{"compound": "orthorhombic Fe₂CoPt", "space_group": "Cmcm", "system": "(001) surface, 4.1 Å film", "method": "WC", "magnetic moment [μB/atom]": 2.08}
{"compound": "Zr3CN", "space_group": "R32", "system": "neutral C vacancy, 30-atom cell, from the pure elements", "method": "DFT-PBE", "remark": "doubtful: it includes the strain energy of another functional's geometry", "formation energy E_f [eV]": 1.54}
{"compound": "trigonal TaNbAsP", "space_group": "P3m1", "system": "(112̄0) surface, 8.4 Å film", "method": "DFT-PBE", "N(E) within ~0.2 eV of EF [states/eV per atom]": 0.588}
{"compound": "orthorhombic LaAu", "space_group": "Cmcm", "system": "under -0.5% of biaxial strain in the (001) plane", "method": "DFT-r2SCAN", "N(E) within ~0.4 eV of EF [states/eV per atom]": 0.727}
{"compound": "rhombohedral InGaSbAs", "space_group": "R3m", "system": "(112̄0) surface, 6.5 Å film", "method": "PBE+D3(BJ)", "conduction band minimum below the vacuum level [eV]": 4.51}
{"compound": "TiPdAlAs", "space_group": "Pmn21", "method": "PET-OMat-S (machine-learned potential)", "lowest q = 0 optical phonon frequency ν_opt (minus sign if imaginary) [1/cm]": 79.13}
{"compound": "Y2O3", "space_group": "Pbcn", "system": "(010) surface, 11.6 Å film", "method": "DFT-PBE", "E_surf [J/m²]": 1.38, "experimental value": "Y2O3 (cubic, Ia-3): mean surface energy 1.66 J/m² (surface enthalpy)"}
{"compound": "monoclinic LaYSc₂O₆", "space_group": "Cm", "system": "(010) surface, 5.2 Å film", "method": "DFT (LDA)", "E_vac − E_VBM [eV]": 4.64}
{"compound": "tetragonal Ba₂Ca₂HfTi₃O₁₂", "space_group": "P4̄", "method": "PBE+U", "remark": "doubtful", "directionally averaged hole effective mass (harmonic mean) [mₑ]": 1.242}
{"compound": "BiTeCl", "space_group": "P63mc", "system": "neutral Cl vacancy, under +1.6% of biaxial strain in the (0001) plane (on the ordered crystal's own axes), 24-atom cell", "method": "PBEsol+D3", "remark": "doubtful", "total magnetization of the cell [Bohr magnetons]": 0.004, "maximum local spin moment [Bohr magnetons]": 0.001}
{"compound": "orthorhombic ordered TlSe₀.₂₅S₀.₇₅", "space_group": "Fmm2", "method": "DFT-HSE06", "remark": "doubtful: it includes the strain energy of another functional's geometry", "mixing energy relative to TlSe and TlS in the I4/mcm structure [meV per atom]": 3.274}
{"compound": "NbVO5", "space_group": "Cc", "system": "N substituting for O (site 5 of 5), 10% N", "method": "DFT-PBE", "remark": "doubtful", "maximum local spin moment [Bohr magnetons]": 0.487}